Relaxed structures from a DFT study of Al on Ag's site at the 1/2⟨110⟩ edge dislocation in Ag (Fm-3m)

They can include metastable forms and reference structures, such as a clean host or a free molecule. Learned potentials proposed many of the starting structures, and made any amorphous part.

The defect in the dipole's cell (Ag743Al), relaxed in PBEsol with the first 504 atoms held:
744
Lattice="44.7243 0 0 0.0742 28.0606 2.4825 0 0 9.93" pbc="T T T"
Ag 2.851 1.278 0.74
Ag 17.828 1.309 0.727
Ag 5.831 1.37 0.713
Ag 8.823 1.406 0.7
Ag 11.834 1.407 0.698
Ag 14.84 1.382 0.706
Ag 21.371 8.113 0.733
Ag 35.686 0.871 0.828
Ag 38.652 0.923 0.821
Ag 41.619 1.02 0.801
Ag 44.594 1.149 0.772
Ag 20.813 1.187 0.76
Ag 2.205 8.219 0.763
Ag 18.615 8.267 0.823
Ag 4.942 8.344 0.886
Ag 15.89 8.344 0.969
Ag 7.666 8.354 1.034
Ag 10.408 8.318 1.119
Ag 13.159 8.323 1.093
Ag 7.291 3.689 1.427
Ag 10.323 3.689 1.405
Ag 13.361 3.683 1.412
Ag 16.388 3.652 1.448
Ag 22.384 3.413 1.539
Ag 1.283 3.509 1.516
Ag 19.396 3.549 1.497
Ag 4.277 3.631 1.471
Ag 34.165 10.188 1.512
Ag 36.99 10.206 1.524
Ag 39.812 10.262 1.542
Ag 28.304 3.215 1.581
Ag 31.247 3.175 1.585
Ag 34.188 3.17 1.587
Ag 37.128 3.201 1.586
Ag 25.353 3.294 1.567
Ag 40.073 3.27 1.574
Ag 43.03 3.377 1.551
Ag 42.62 10.367 1.566
Ag 0.684 10.513 1.605
Ag 20.121 10.562 1.635
Ag 39.712 17.345 1.584
Ag 3.462 10.659 1.667
Ag 6.243 10.733 1.748
Ag 17.342 10.686 1.708
Ag 42.49 17.479 1.653
Ag 0.55 17.631 1.697
Ag 3.353 17.748 1.724
Ag 6.171 17.817 1.743
Ag 14.646 17.824 1.748
Ag 9.02 10.729 1.817
Ag 11.79 10.718 1.832
Ag 14.562 10.723 1.789
Ag 8.997 17.844 1.758
Ag 11.822 17.844 1.761
Ag 8.808 5.973 2.09
Ag 11.844 5.965 2.076
Ag 14.892 5.957 2.115
Ag 17.975 5.896 2.209
Ag 5.738 5.956 2.161
Ag 41.464 5.625 2.344
Ag 23.972 5.651 2.331
Ag 44.409 5.737 2.311
Ag 21.005 5.773 2.288
Ag 2.676 5.865 2.253
Ag 29.819 5.511 2.363
Ag 32.726 5.492 2.366
Ag 35.631 5.503 2.367
Ag 38.542 5.545 2.361
Ag 26.904 5.562 2.354
Ag 38.371 12.588 2.378
Ag 41.173 12.672 2.41
Ag 43.964 12.809 2.443
Ag 7.437 27.154 2.445
Ag 10.408 27.176 2.444
Ag 13.383 27.163 2.445
Ag 2.026 12.96 2.481
Ag 4.818 13.067 2.527
Ag 40.976 19.775 2.482
Ag 40.269 26.726 2.541
Ag 43.249 26.849 2.509
Ag 1.503 26.981 2.479
Ag 4.472 27.089 2.455
Ag 16.354 27.112 2.452
Ag 7.614 13.105 2.576
Ag 10.404 13.104 2.605
Ag 13.193 13.098 2.594
Ag 15.985 13.076 2.55
Ag 43.745 19.926 2.555
Ag 1.839 20.052 2.575
Ag 4.688 20.14 2.578
Ag 7.549 20.188 2.581
Ag 10.413 20.203 2.584
Ag 13.275 20.193 2.583
Ag 37.287 26.649 2.564
Ag 1.36 1.215 3.238
Ag 4.34 1.331 3.207
Ag 19.32 1.252 3.226
Ag 7.325 1.394 3.187
Ag 10.328 1.41 3.181
Ag 13.339 1.399 3.183
Ag 16.335 1.353 3.197
Ag 31.307 7.837 3.17
Ag 34.17 7.833 3.171
Ag 25.595 7.933 3.179
Ag 28.447 7.867 3.174
Ag 37.033 7.854 3.174
Ag 39.893 7.911 3.177
Ag 22.768 8.042 3.195
Ag 42.737 8.008 3.181
Ag 0.821 8.142 3.21
Ag 39.749 14.986 3.238
Ag 34.2 0.86 3.31
Ag 37.169 0.891 3.308
Ag 40.134 0.966 3.295
Ag 43.105 1.082 3.269
Ag 19.987 8.192 3.252
Ag 3.578 8.291 3.299
Ag 42.539 15.107 3.282
Ag 0.601 15.26 3.319
Ag 17.251 8.322 3.375
Ag 6.304 8.363 3.445
Ag 3.395 15.386 3.351
Ag 6.198 15.457 3.383
Ag 9.004 15.478 3.409
Ag 11.808 15.476 3.415
Ag 14.612 15.46 3.395
Ag 0.195 22.325 3.434
Ag 3.134 22.431 3.405
Ag 6.052 22.502 3.391
Ag 8.961 22.537 3.387
Ag 11.866 22.54 3.388
Ag 14.774 22.515 3.392
Ag 14.527 8.338 3.522
Ag 41.941 22.197 3.485
Ag 9.034 8.334 3.572
Ag 11.785 8.315 3.603
Ag 38.895 22.092 3.571
Ag 5.781 3.67 3.93
Ag 8.806 3.692 3.894
Ag 11.843 3.686 3.887
Ag 14.876 3.675 3.91
Ag 23.871 3.349 4.037
Ag 41.549 3.32 4.047
Ag 44.516 3.442 4.017
Ag 20.892 3.481 4.002
Ag 2.778 3.575 3.977
Ag 17.894 3.609 3.955
Ag 35.578 10.193 3.999
Ag 38.402 10.228 4.015
Ag 41.218 10.309 4.035
Ag 26.83 3.249 4.058
Ag 29.776 3.19 4.066
Ag 32.718 3.168 4.068
Ag 35.658 3.181 4.069
Ag 38.599 3.23 4.064
Ag 44.016 10.436 4.065
Ag 2.073 10.59 4.115
Ag 41.101 17.405 4.104
Ag 18.733 10.634 4.151
Ag 4.852 10.708 4.189
Ag 15.952 10.715 4.233
Ag 43.88 17.557 4.16
Ag 1.949 17.695 4.195
Ag 4.76 17.789 4.216
Ag 7.584 17.835 4.234
Ag 10.41 17.846 4.244
Ag 13.234 17.837 4.239
Ag 43.327 24.556 4.23
Ag 1.575 24.684 4.197
Ag 4.529 24.784 4.176
Ag 7.472 24.844 4.168
Ag 16.298 24.805 4.175
Ag 10.412 24.866 4.168
Ag 13.353 24.854 4.169
Ag 7.633 10.738 4.27
Ag 10.406 10.721 4.314
Ag 13.175 10.72 4.3
Ag 40.337 24.427 4.273
Ag 16.433 5.937 4.64
Ag 7.278 5.972 4.6
Ag 10.327 5.968 4.559
Ag 13.363 5.963 4.571
Ag 19.499 5.839 4.736
Ag 4.199 5.92 4.693
Ag 28.363 5.532 4.842
Ag 31.273 5.498 4.847
Ag 34.178 5.494 4.849
Ag 37.086 5.52 4.848
Ag 25.441 5.602 4.827
Ag 40.001 5.581 4.837
Ag 22.495 5.708 4.795
Ag 42.932 5.678 4.812
Ag 1.173 5.801 4.769
Ag 36.968 12.568 4.845
Ag 39.773 12.623 4.877
Ag 42.57 12.736 4.909
Ag 0.633 12.886 4.944
Ag 39.609 19.711 4.902
Ag 2.988 27.04 4.948
Ag 5.954 27.127 4.931
Ag 14.869 27.143 4.93
Ag 17.839 27.069 4.942
Ag 8.922 27.17 4.926
Ag 11.896 27.174 4.927
Ag 3.421 13.022 4.986
Ag 17.383 13.045 5.007
Ag 6.216 13.094 5.035
Ag 42.354 19.851 5.01
Ag 38.779 26.68 5.037
Ag 41.759 26.784 5.008
Ag 44.739 26.916 4.976
Ag 9.01 13.107 5.078
Ag 11.798 13.101 5.087
Ag 14.588 13.092 5.058
Ag 0.425 19.994 5.052
Ag 3.261 20.101 5.06
Ag 6.118 20.168 5.062
Ag 8.981 20.199 5.065
Ag 11.844 20.201 5.067
Ag 14.705 20.178 5.064
Ag 44.594 1.149 5.736
Ag 20.813 1.187 5.725
Ag 2.851 1.278 5.705
Ag 17.828 1.309 5.692
Ag 5.831 1.37 5.678
Ag 8.823 1.406 5.665
Ag 11.834 1.407 5.663
Ag 14.84 1.382 5.671
Ag 29.877 7.848 5.654
Ag 32.739 7.832 5.652
Ag 35.602 7.84 5.655
Ag 27.019 7.895 5.659
Ag 38.464 7.878 5.658
Ag 24.177 7.982 5.667
Ag 41.318 7.954 5.66
Ag 21.371 8.113 5.698
Ag 44.147 8.07 5.673
Ag 2.206 8.219 5.728
Ag 38.352 14.95 5.695
Ag 41.145 15.039 5.744
Ag 35.686 0.87 5.793
Ag 38.651 0.923 5.786
Ag 41.619 1.02 5.766
Ag 18.615 8.267 5.788
Ag 43.932 15.184 5.784
Ag 1.997 15.329 5.818
Ag 4.796 15.429 5.849
Ag 4.942 8.344 5.851
Ag 15.89 8.344 5.934
Ag 16.013 15.44 5.86
Ag 7.601 15.472 5.88
Ag 10.407 15.479 5.898
Ag 13.21 15.471 5.89
Ag 43.437 22.262 5.939
Ag 1.668 22.382 5.9
Ag 4.594 22.471 5.879
Ag 7.507 22.523 5.871
Ag 10.414 22.542 5.87
Ag 13.32 22.531 5.872
Ag 7.666 8.354 5.999
Ag 40.428 22.137 6.005
Ag 10.408 8.318 6.084
Ag 13.159 8.323 6.058
Ag 4.277 3.631 6.436
Ag 7.291 3.689 6.392
Ag 10.324 3.689 6.37
Ag 13.361 3.683 6.378
Ag 16.388 3.652 6.413
Ag 28.304 3.215 6.546
Ag 25.353 3.294 6.532
Ag 40.073 3.27 6.54
Ag 22.384 3.413 6.504
Ag 43.03 3.377 6.516
Ag 1.283 3.509 6.481
Ag 19.396 3.549 6.462
Ag 34.165 10.188 6.477
Ag 36.99 10.206 6.489
Ag 39.812 10.262 6.507
Ag 42.62 10.367 6.531
Ag 39.712 17.345 6.549
Ag 31.247 3.175 6.55
Ag 34.188 3.17 6.552
Ag 37.128 3.201 6.55
Ag 0.684 10.512 6.57
Ag 20.121 10.562 6.6
Ag 3.462 10.659 6.632
Ag 42.49 17.479 6.618
Ag 8.942 24.859 6.65
Ag 6.243 10.733 6.713
Ag 17.343 10.687 6.673
Ag 0.55 17.631 6.662
Ag 3.353 17.748 6.689
Ag 6.171 17.817 6.708
Ag 8.997 17.844 6.723
Ag 11.822 17.844 6.725
Ag 14.646 17.824 6.713
Ag 41.834 24.489 6.733
Ag 0.092 24.622 6.695
Ag 3.054 24.738 6.667
Ag 6.001 24.819 6.653
Ag 14.825 24.834 6.654
Ag 11.883 24.864 6.651
Ag 9.02 10.73 6.781
Ag 11.79 10.718 6.797
Ag 14.563 10.723 6.754
Ag 38.835 24.379 6.779
Ag 11.843 5.965 7.041
Ag 5.738 5.956 7.126
Ag 8.807 5.973 7.055
Ag 14.893 5.957 7.08
Ag 2.676 5.865 7.218
Ag 17.974 5.896 7.174
Ag 29.819 5.511 7.328
Ag 32.726 5.492 7.331
Ag 35.631 5.503 7.332
Ag 38.542 5.546 7.326
Ag 26.904 5.562 7.319
Ag 41.464 5.625 7.309
Ag 23.972 5.651 7.296
Ag 44.409 5.737 7.276
Ag 21.005 5.773 7.252
Ag 38.371 12.589 7.343
Ag 41.173 12.673 7.375
Ag 43.964 12.809 7.408
Ag 2.026 12.96 7.446
Ag 40.976 19.775 7.447
Ag 1.503 26.981 7.444
Ag 4.472 27.089 7.42
Ag 16.354 27.112 7.416
Ag 7.437 27.154 7.41
Ag 10.408 27.176 7.409
Ag 13.383 27.163 7.411
Ag 4.818 13.067 7.492
Ag 7.614 13.105 7.541
Ag 15.985 13.076 7.515
Ag 43.745 19.926 7.52
Ag 1.839 20.052 7.54
Ag 4.688 20.14 7.543
Ag 7.549 20.188 7.546
Ag 10.413 20.203 7.549
Ag 13.275 20.193 7.548
Ag 37.287 26.649 7.529
Ag 40.269 26.726 7.506
Ag 43.249 26.849 7.474
Ag 10.404 13.104 7.57
Ag 13.192 13.098 7.559
Ag 10.327 1.41 8.146
Ag 13.339 1.398 8.148
Ag 31.307 7.837 8.135
Ag 34.17 7.833 8.136
Ag 25.595 7.933 8.144
Ag 28.447 7.867 8.139
Ag 37.033 7.854 8.139
Ag 39.893 7.911 8.141
Ag 42.737 8.008 8.146
Ag 43.105 1.082 8.234
Ag 1.36 1.215 8.203
Ag 4.34 1.331 8.172
Ag 19.32 1.252 8.191
Ag 7.325 1.394 8.152
Ag 16.335 1.353 8.162
Ag 22.768 8.043 8.16
Ag 0.821 8.142 8.175
Ag 19.987 8.192 8.217
Ag 39.749 14.986 8.203
Ag 42.539 15.107 8.247
Ag 34.2 0.86 8.275
Ag 37.169 0.891 8.273
Ag 40.134 0.966 8.26
Ag 3.578 8.291 8.264
Ag 17.251 8.322 8.34
Ag 0.601 15.26 8.284
Ag 3.395 15.386 8.316
Ag 6.198 15.457 8.348
Ag 6.304 8.363 8.41
Ag 9.004 15.478 8.374
Ag 11.808 15.476 8.38
Ag 14.612 15.46 8.36
Ag 41.941 22.198 8.45
Ag 0.196 22.325 8.399
Ag 3.134 22.43 8.37
Ag 6.052 22.502 8.356
Ag 8.961 22.537 8.352
Ag 11.866 22.54 8.353
Ag 14.774 22.515 8.357
Ag 9.034 8.333 8.537
Ag 14.527 8.338 8.487
Ag 38.895 22.092 8.536
Ag 11.785 8.315 8.568
Ag 2.778 3.575 8.942
Ag 17.894 3.609 8.92
Ag 5.782 3.67 8.895
Ag 8.805 3.692 8.86
Ag 11.843 3.686 8.852
Ag 14.877 3.675 8.874
Ag 26.83 3.249 9.023
Ag 29.776 3.19 9.031
Ag 32.718 3.168 9.033
Ag 35.658 3.181 9.034
Ag 38.599 3.23 9.029
Ag 23.871 3.349 9.002
Ag 41.55 3.319 9.012
Ag 44.516 3.442 8.982
Ag 20.893 3.481 8.967
Ag 35.578 10.193 8.964
Ag 38.402 10.228 8.98
Ag 41.218 10.309 9
Ag 44.016 10.436 9.03
Ag 2.073 10.59 9.08
Ag 18.732 10.634 9.116
Ag 41.101 17.405 9.068
Ag 43.88 17.557 9.124
Ag 4.529 24.783 9.141
Ag 7.472 24.844 9.133
Ag 16.298 24.805 9.14
Ag 10.413 24.866 9.133
Ag 13.353 24.854 9.134
Ag 4.852 10.708 9.154
Ag 7.633 10.737 9.235
Ag 15.952 10.715 9.198
Ag 1.949 17.695 9.159
Ag 4.761 17.789 9.18
Ag 7.584 17.835 9.198
Ag 10.41 17.847 9.208
Ag 13.234 17.837 9.203
Ag 40.337 24.427 9.238
Ag 43.327 24.556 9.195
Ag 1.575 24.684 9.162
Ag 10.405 10.721 9.279
Ag 13.175 10.721 9.265
Ag 10.328 5.968 9.524
Ag 13.363 5.963 9.535
Ag 16.434 5.937 9.606
Ag 7.278 5.973 9.566
Ag 1.173 5.801 9.734
Ag 19.5 5.839 9.701
Ag 4.199 5.92 9.658
Ag 28.363 5.532 9.807
Ag 31.273 5.498 9.812
Ag 34.178 5.494 9.814
Ag 37.086 5.52 9.813
Ag 25.441 5.602 9.792
Ag 40.001 5.581 9.802
Ag 22.495 5.708 9.76
Ag 42.932 5.678 9.777
Ag 36.968 12.568 9.81
Ag 39.773 12.623 9.842
Ag 42.57 12.736 9.874
Ag 0.633 12.886 9.909
Ag 39.609 19.711 9.866
Ag 44.739 26.916 9.94
Ag 2.988 27.04 9.912
Ag 5.954 27.127 9.895
Ag 14.869 27.143 9.894
Ag 17.839 27.069 9.906
Ag 8.921 27.17 9.89
Ag 11.896 27.174 9.892
Ag 3.421 13.022 9.951
Ag 17.383 13.045 9.972
Ag 6.216 13.094 10
Ag 9.01 13.106 10.043
Ag 14.588 13.092 10.023
Ag 42.354 19.851 9.974
Ag 0.425 19.994 10.016
Ag 3.261 20.101 10.024
Ag 6.118 20.168 10.026
Ag 8.981 20.199 10.029
Ag 11.844 20.201 10.031
Ag 14.705 20.178 10.028
Ag 38.779 26.68 10.001
Ag 41.759 26.784 9.972
Ag 11.798 13.101 10.052
Ag 29.877 7.848 10.619
Ag 32.739 7.832 10.617
Ag 35.602 7.84 10.62
Ag 27.019 7.895 10.624
Ag 38.464 7.878 10.623
Ag 24.177 7.982 10.632
Ag 41.318 7.954 10.625
Ag 44.147 8.07 10.638
Ag 38.352 14.95 10.66
Ag 41.145 15.039 10.708
Ag 43.932 15.184 10.748
Ag 1.997 15.329 10.782
Ag 4.796 15.429 10.813
Ag 16.014 15.439 10.824
Ag 7.601 15.472 10.844
Ag 4.595 22.471 10.843
Ag 7.507 22.523 10.835
Ag 10.414 22.542 10.834
Ag 13.32 22.531 10.836
Ag 10.406 15.479 10.862
Ag 13.21 15.471 10.854
Ag 43.437 22.262 10.903
Ag 1.668 22.382 10.864
Ag 40.428 22.137 10.969
Ag 3.054 24.739 11.631
Ag 6.002 24.819 11.617
Ag 14.825 24.834 11.618
Ag 8.943 24.859 11.614
Ag 11.883 24.864 11.615
Ag 38.835 24.379 11.743
Ag 41.834 24.489 11.697
Ag 0.092 24.622 11.659
Ag 26.769 0.941 0.817
Ag 29.736 0.879 0.826
Ag 32.709 0.857 0.825
Ag 23.798 1.05 0.793
Ag 28.518 10.222 1.528
Ag 31.339 10.195 1.513
Ag 25.702 10.289 1.553
Ag 22.904 10.408 1.585
Ag 25.84 17.397 1.595
Ag 23.061 17.524 1.659
Ag 20.274 17.668 1.699
Ag 17.467 17.769 1.726
Ag 32.749 19.722 2.144
Ag 29.966 19.724 2.192
Ag 35.51 19.69 2.206
Ag 32.76 12.558 2.337
Ag 35.565 12.558 2.349
Al 27.299 19.663 2.337
Ag 38.243 19.675 2.345
Ag 27.155 12.61 2.386
Ag 29.957 12.572 2.352
Ag 24.357 12.708 2.421
Ag 21.567 12.854 2.457
Ag 18.779 12.997 2.5
Ag 24.635 19.821 2.488
Ag 25.297 26.746 2.532
Ag 22.307 26.885 2.501
Ag 19.326 27.015 2.47
Ag 21.828 19.964 2.558
Ag 18.993 20.08 2.575
Ag 16.137 20.155 2.579
Ag 31.269 26.626 2.568
Ag 34.288 26.625 2.572
Ag 28.276 26.659 2.559
Ag 34.16 14.93 3.15
Ag 31.372 14.939 3.151
Ag 36.953 14.932 3.187
Ag 25.788 15.017 3.243
Ag 28.581 14.953 3.19
Ag 28.251 0.904 3.306
Ag 31.221 0.864 3.308
Ag 25.284 0.99 3.288
Ag 22.308 1.116 3.258
Ag 22.998 15.144 3.287
Ag 20.211 15.299 3.324
Ag 17.415 15.407 3.359
Ag 20.63 22.357 3.429
Ag 17.693 22.454 3.403
Ag 26.674 22.04 3.544
Ag 23.6 22.226 3.478
Ag 29.764 22.088 3.662
Ag 32.782 22.07 3.678
Ag 35.82 22.059 3.651
Ag 32.77 17.319 3.916
Ag 35.541 17.3 3.947
Ag 27.108 10.248 4.023
Ag 29.927 10.204 4.002
Ag 32.752 10.19 3.993
Ag 27.222 17.341 4.021
Ag 30.003 17.315 3.952
Ag 38.321 17.309 4.024
Ag 24.301 10.341 4.05
Ag 21.511 10.483 4.09
Ag 24.435 17.429 4.113
Ag 21.663 17.597 4.163
Ag 18.869 17.724 4.196
Ag 16.057 17.802 4.22
Ag 22.227 24.589 4.222
Ag 19.253 24.716 4.191
Ag 34.301 24.345 4.346
Ag 25.234 24.43 4.255
Ag 28.218 24.351 4.31
Ag 31.266 24.357 4.347
Ag 37.329 24.351 4.318
Ag 31.385 19.722 4.632
Ag 34.142 19.71 4.644
Ag 28.633 19.707 4.695
Ag 28.556 12.586 4.849
Ag 31.359 12.562 4.823
Ag 34.163 12.555 4.822
Ag 36.882 19.672 4.752
Ag 25.755 12.652 4.885
Ag 22.961 12.775 4.921
Ag 25.933 19.716 4.909
Ag 20.175 12.931 4.96
Ag 23.198 19.887 5.017
Ag 29.766 26.637 5.049
Ag 26.782 26.695 5.03
Ag 23.807 26.808 4.995
Ag 20.817 26.952 4.966
Ag 20.402 20.027 5.052
Ag 17.563 20.123 5.06
Ag 32.783 26.628 5.055
Ag 35.791 26.632 5.052
Ag 29.977 14.941 5.65
Ag 32.767 14.933 5.627
Ag 35.556 14.927 5.647
Ag 27.184 14.975 5.699
Ag 26.769 0.942 5.782
Ag 29.736 0.878 5.79
Ag 32.711 0.858 5.791
Ag 23.796 1.052 5.758
Ag 24.392 15.068 5.751
Ag 21.607 15.227 5.789
Ag 18.814 15.36 5.825
Ag 22.11 22.297 5.935
Ag 19.157 22.411 5.897
Ag 16.231 22.489 5.878
Ag 25.127 22.157 5.991
Ag 28.212 22.083 6.107
Ag 37.354 22.066 6.1
Ag 31.268 22.073 6.159
Ag 34.298 22.064 6.152
Ag 31.387 17.317 6.408
Ag 34.156 17.31 6.406
Ag 28.517 10.222 6.493
Ag 31.339 10.193 6.478
Ag 25.702 10.289 6.518
Ag 28.611 17.319 6.462
Ag 36.93 17.296 6.465
Ag 22.903 10.407 6.55
Ag 25.83 17.367 6.556
Ag 23.056 17.519 6.625
Ag 20.271 17.667 6.663
Ag 17.466 17.77 6.692
Ag 23.726 24.517 6.718
Ag 20.737 24.658 6.687
Ag 17.774 24.765 6.664
Ag 32.783 24.349 6.833
Ag 35.817 24.342 6.819
Ag 26.721 24.396 6.772
Ag 29.743 24.352 6.817
Ag 30.017 19.707 7.141
Ag 32.768 19.719 7.108
Ag 35.517 19.69 7.171
Ag 27.154 12.61 7.35
Ag 29.957 12.568 7.316
Ag 32.761 12.556 7.302
Ag 35.566 12.558 7.314
Ag 27.3 19.695 7.302
Ag 38.245 19.675 7.311
Ag 24.356 12.705 7.387
Ag 21.568 12.855 7.423
Ag 19.327 27.015 7.435
Ag 18.78 12.997 7.465
Ag 24.581 19.807 7.466
Ag 21.808 19.963 7.525
Ag 18.987 20.081 7.541
Ag 16.136 20.155 7.545
Ag 31.274 26.63 7.535
Ag 34.289 26.626 7.538
Ag 28.273 26.659 7.527
Ag 25.293 26.752 7.499
Ag 22.311 26.883 7.462
Ag 31.374 14.932 8.116
Ag 34.161 14.928 8.115
Ag 22.306 1.118 8.225
Ag 28.582 14.947 8.154
Ag 36.953 14.933 8.152
Ag 25.786 15.01 8.211
Ag 28.253 0.904 8.27
Ag 31.222 0.863 8.273
Ag 25.285 0.991 8.254
Ag 23 15.149 8.254
Ag 20.212 15.3 8.29
Ag 17.415 15.407 8.325
Ag 23.606 22.232 8.438
Ag 20.628 22.359 8.396
Ag 17.692 22.455 8.368
Ag 26.647 22.111 8.525
Ag 29.738 22.064 8.626
Ag 32.784 22.068 8.64
Ag 35.82 22.059 8.617
Ag 30.002 17.306 8.908
Ag 32.772 17.315 8.882
Ag 35.541 17.3 8.913
Ag 27.108 10.249 8.988
Ag 29.927 10.205 8.967
Ag 32.751 10.189 8.958
Ag 24.301 10.342 9.016
Ag 27.222 17.322 8.987
Ag 38.321 17.309 8.989
Ag 21.511 10.484 9.055
Ag 24.447 17.443 9.077
Ag 21.667 17.598 9.129
Ag 18.872 17.725 9.162
Ag 16.057 17.802 9.185
Ag 25.219 24.458 9.228
Ag 22.227 24.592 9.184
Ag 19.253 24.716 9.156
Ag 31.26 24.346 9.308
Ag 34.3 24.343 9.312
Ag 28.227 24.351 9.283
Ag 37.328 24.351 9.283
Ag 31.391 19.716 9.599
Ag 34.144 19.709 9.611
Ag 28.661 19.67 9.699
Ag 36.882 19.672 9.719
Ag 28.555 12.588 9.816
Ag 31.358 12.563 9.789
Ag 34.162 12.556 9.787
Ag 25.755 12.653 9.853
Ag 22.962 12.779 9.887
Ag 20.175 12.932 9.925
Ag 25.967 19.747 9.908
Ag 20.817 26.953 9.931
Ag 23.209 19.89 9.984
Ag 20.407 20.028 10.02
Ag 17.565 20.123 10.026
Ag 29.77 26.636 10.013
Ag 32.78 26.625 10.019
Ag 35.791 26.631 10.017
Ag 26.786 26.696 9.998
Ag 23.801 26.817 9.965
Ag 29.975 14.947 10.616
Ag 32.765 14.935 10.593
Ag 35.555 14.928 10.612
Ag 27.184 14.979 10.669
Ag 24.394 15.081 10.717
Ag 21.607 15.228 10.755
Ag 18.815 15.361 10.789
Ag 16.232 22.489 10.843
Ag 22.11 22.299 10.895
Ag 19.157 22.411 10.862
Ag 25.103 22.184 10.955
Ag 28.188 22.024 11.081
Ag 31.272 22.068 11.116
Ag 34.296 22.064 11.119
Ag 37.354 22.066 11.065
Ag 28.604 17.335 11.439
Ag 31.379 17.326 11.371
Ag 34.151 17.312 11.373
Ag 36.928 17.297 11.429
Ag 17.773 24.765 11.629
Ag 26.731 24.382 11.738
Ag 23.717 24.525 11.691
Ag 20.736 24.658 11.652
Ag 29.732 24.337 11.773
Ag 32.78 24.348 11.796
Ag 35.816 24.342 11.783
